Computed values

Compound, Case, Theory, Remark, "Core-level Hf 4f7/2 binding energy (from the vacuum level of the adsorbate-free surface, calibrated to one measured line) [eV]"
"hydroxylated monoclinic HfO2(-111), with 2.3 terminal OH, 2.3 bridging OH and 2.3 H2O per nm²", "surface Hf atom (bonded to 6 O, and to O of the adsorbate; 2.0 Å below the adsorbate-free surface's top heavy atom) beside intact adsorbed MoO2Cl2, coverage 0.76 per nm²", r²SCAN ΔSCF on r²SCAN+rVV10 geometries, "its lab check passed, but had no case like this; its calibration, in a metal, may not carry over; a bond of the surface opens; less sure for a transition metal in a compound", 21.07